First-principles data

DFT (PBE) predicts that the (110) surface of TiNbSi4 (F222) (6.3 Å film) has an average DOS within approximately ±0.2 eV of the Fermi level of 0.624 states/eV per atom. DFT (PBEsol) gives Si2Ta (I4/mmm) an average DOS within approximately ±0.2 eV of the Fermi level of 0.284 states/eV per atom. DFT (PBEsol) gives a (11-20)-oriented AgIn surface (P-6m2) (film thickness 11.1 Å) an average DOS within approximately ±0.2 eV of the Fermi level of 0.381 states/eV per atom. PBE+D3 gives a (010)-oriented AlCu3 surface (P21/m) (film thickness 8.1 Å) (remark: doubtful) an average DOS within approximately ±0.2 eV of the Fermi level of 0.312 states/eV per atom. DFT (PBE) gives a (110)-oriented fcc Cu surface (film thickness 3.8 Å) (remark: doubtful) an average DOS within approximately ±0.2 eV of the Fermi level of 0.312 states/eV per atom. DFT-LDA predicts that epsilon-Mn has an average DOS within approximately ±0.2 eV of the Fermi level of 1.313 states/eV per atom and an average Fermi velocity of 3.323 10⁵ m/s. DFT (PBE) predicts that a (100)-oriented SbSn surface (P4/mmm) (film thickness 18.6 Å) (remark: doubtful) has an average DOS within approximately ±0.2 eV of the Fermi level of 0.662 states/eV per atom. DFT (PBE) gives a (010)-oriented FeB-type SiTi surface (Pnma) (film thickness 9.1 Å) an average DOS within approximately ±0.2 eV of the Fermi level of 0.600 states/eV per atom.